MFM capacitor at 0 V (ferroelectric: tetragonal P4mm BaTiO₃ (001), both electrodes: Pt (001)), film of 17 cation planes ending in TiO₂, fcc Pt taking the film's in-plane lattice, abrupt single-domain model, one complete Hf layer replacing the outermost cations at the top interface, top interface at the head of P, planes counted from the tail-end interface; r2SCAN+rVV10 (remark: not checked against measurements); mean cation Bader charge in cation plane 7 2.28 e; mean cation Bader charge in cation plane 8 1.56 e; mean cation Bader charge in cation plane 9 2.29 e; mean cation Bader charge in cation plane 10 1.56 e; mean cation Bader charge in cation plane 11 2.29 e; mean cation Bader charge in cation plane 12 1.56 e